{"formula": "Na2MgHf2S6", "sg": "C2/m, no. 12", "xc": "r2SCAN", "computed min. direct gap (incl. SOC) [eV]": 2.49}
{"formula": "LaMnRuC2", "sg": "I-4m2", "xc": "r2SCAN", "remark": "metallic, and in good metals electrons carry most of the heat", "B/G ratio": 2.34, "longitudinal sound velocity v_L [km/s]": 5.51, "v_t [km/s]": 2.87, "average elastic wave velocity v_m [km/s]": 3.22, "θ_Debye [K]": 398, "minimum lattice thermal conductivity [W/m·K]": 1.1}
{"formula": "double perovskite Sr2CaUO6", "xc": "r2SCAN", "DOS effective mass m_d* of the conduction band [m₀]": 34, "N_c at 300 K [per cm³]": 5e+21, "energy difference between the first and second conduction bands [eV]": 0.00, "effective mass of holes [m₀]": 3.2, "effective hole mass for density of states calculations [m₀]": 4.4, "effective density of states in the valence band at 300 K [per cm³]": 2.3e+20}
{"formula": "BaY2Te4", "sg": "Cmcm, no. 63", "xc": "r²SCAN+rVV10", "electric field gradient (EFG) V_zz at barium nuclei [×10²¹ V/m²]": 7.21, "EFG asymmetry parameter η at the Ba site": 0.20, "Ba NQCC (absolute value) [MHz]": 41.2, "highest pure quadrupole resonance frequency of barium [MHz]": 20.7, "electric field gradient (EFG) V_zz at yttrium nuclei [×10²¹ V/m²]": -4.48, "EFG asymmetry parameter η at the Y site": 0.24}
{"formula": "RbAu2In2", "sg": "C2/m, no. 12", "xc": "r2SCAN", "electric field gradient (EFG) V_zz at rubidium nuclei [×10²¹ V/m²]": -4.42, "EFG asymmetry parameter η at the Rb site": 0.56, "Rb NQCC (absolute value) [MHz]": 14.3, "highest pure quadrupole resonance frequency of rubidium [MHz]": 7.50, "electric field gradient (EFG) V_zz at indium nuclei [×10²¹ V/m²]": -4.48, "EFG asymmetry parameter η at the In site": 0.50}
{"formula": "PrSI", "sg": "R-3m, no. 166", "xc": "r²SCAN+rVV10 shifted to the HSE06 gap", "static index of refraction (electronic only)": 2.24, "electronic part of the relative permittivity (ε_el)": 5.02, "index of refraction at 589 nm": 2.35, "long-wavelength birefringence": 0.055, "birefringence Δn at 589 nm": 0.067, "reciprocal dispersive power": 16}
{"formula": "Na3V(SO4)3", "sg": "P-1, no. 2", "xc": "HSE06", "computed band-gap energy [eV]": 2.96}
{"formula": "C4H10Hg2O6P2", "sg": "P2_1/c, no. 14", "xc": "r²SCAN+rVV10", "11 component of the elastic stiffness tensor in Voigt notation [GPa]": 42.5, "12 component of the elastic stiffness tensor in Voigt notation [GPa]": 32.8, "13 component of the elastic stiffness tensor in Voigt notation [GPa]": 31.7, "22 component of the elastic stiffness tensor in Voigt notation [GPa]": 61.8, "23 component of the elastic stiffness tensor in Voigt notation [GPa]": 33.2, "33 component of the elastic stiffness tensor in Voigt notation [GPa]": 55.1}
{"formula": "Zr3PdPt2Zn2In", "sg": "Amm2, no. 38", "xc": "r2SCAN", "interband part of Im ε(ω) at a photon energy of 0.5 eV": 69, "interband part of Im ε(ω) at a photon energy of 0.75 eV": 35, "interband part of Im ε(ω) at a photon energy of 1 eV": 21, "interband part of Im ε(ω) at a photon energy of 1.25 eV": 19, "interband part of Im ε(ω) at a photon energy of 1.5 eV": 21, "interband part of Im ε(ω) at a photon energy of 2 eV": 27}
{"formula": "C15H13MnNO5", "sg": "P-1, no. 2", "xc": "HSE06", "computed minimum direct band gap [eV]": 2.60}
{"formula": "RbIrS2", "sg": "R-3m, no. 166", "xc": "r2SCAN", "DOS effective mass m_d* of the conduction band [m₀]": 1.5, "N_c at 300 K [per cm³]": 4.7e+19, "energy difference between the first and second conduction bands [eV]": 0.93, "effective mass of holes [m₀]": 1.0, "effective hole mass for density of states calculations [m₀]": 4.3, "effective density of states in the valence band at 300 K [per cm³]": 2.2e+20}
{"formula": "SmCu2O4", "sg": "C2/c", "xc": "r2SCAN", "effective mass of electrons [m₀]": 1.10}
{"formula": "KNa2CeCl8", "sg": "P2/m", "xc": "r²SCAN+rVV10 shifted to the HSE06 gap", "index of refraction for a-polarized light (589 nm)": 1.35, "refractive index along the c axis at 589 nm": 1.81, "refractive index n_b at 589 nm": 1.82}
{"formula": "ordered Hf0.5Ti0.5SiAs", "sg": "P4mm, no. 99", "xc": "r2SCAN", "average Bader charge of Hf [e]": 1.63, "average Bader charge of Ti [e]": 1.41, "average Bader charge of Si [e]": -0.56, "average Bader charge of As [e]": -0.96}
{"formula": "HfPt2Au", "sg": "P4/mmm", "xc": "r2SCAN", "interband part of Im ε(ω) at a photon energy of 0.5 eV": 2.9, "interband part of Im ε(ω) at a photon energy of 0.75 eV": 6.4, "interband part of Im ε(ω) at a photon energy of 1 eV": 7.9, "interband part of Im ε(ω) at a photon energy of 1.25 eV": 12, "interband part of Im ε(ω) at a photon energy of 1.5 eV": 12, "interband part of Im ε(ω) at a photon energy of 2 eV": 21}
{"formula": "CdSn2O2BrCl", "sg": "Cm, no. 8", "xc": "r²SCAN+rVV10", "m_e* at 6° from a [m₀]": 0.36, "electron effective mass along b [m₀]": 0.47, "conduction-band effective mass at 6° from the normal to the (001) plane [m₀]": 1.0}